First-principles data

compound, symmetry, method, formation energy [eV/atom]
Y4CTe3, Cmmm, r2SCAN+rVV10, -1.32
Mo₄WNb, "C2/m, No. 12", r²SCAN, -0.07
CrMo₂Ta₃, "Cmmm, No. 65", r²SCAN, -0.09
Au₄AgCa₅, "P4/mmm, No. 123", r²SCAN, -0.71
Ru3Rh, P63/mmc, r²SCAN, 0.01
BiAu₁₀Sr, "Pmmm, No. 47", r²SCAN, -0.21
Ba8NiAu2, C2/m, r²SCAN, -0.28
Sn₃InPd, "C2/m, No. 12", r²SCAN, -0.12
VRuP, P-62m, r²SCAN, -0.77
Li₄O₆, "Cc, No. 9", r²SCAN, -1.14
CeH₂I₃, "P1̄, No. 2", r2SCAN+rVV10, -1.04
NpHgTl₂Br₈, "P2/m, No. 10", r2SCAN+rVV10, -1.10